DFT results

crystal	space group	case	theory	remark	orbital contribution to the transverse MR ratio (3-axis avg., B·λ = 100 T·nm) [%]	orbital contribution to the transverse MR ratio (3-axis avg., B·λ = 1000 T·nm) [%]	orbital Δρ/ρ (B ∥ I, three-axis average, Bℓ = 100 T nm) [%]	orbital Δρ/ρ (B ∥ I, three-axis average, Bℓ = 1000 T nm) [%]
BaPt$_2$Cd$_4$	P4$_2$/mnm	r2SCAN structure	PBEsol + Boltzmann transport with a constant mean free path	not checked against measurements	3.9	73	1.4	25
RuSb	Pnma	r2SCAN structure, axes b < a < c	HSE06 + Boltzmann transport with a constant mean free path	not checked against measurements	0.85	28	0.41	13